Simulation summary

zinc blende gallium(III) arsenide, (110) face, 10.0 Å film
functional: revTPSS
remark: doubtful: it includes the strain energy of another functional's geometry
surface energy γ: 0.6 J/m2
lab value: surface energy 0.86 J/m² (zinc-blende, (110) face)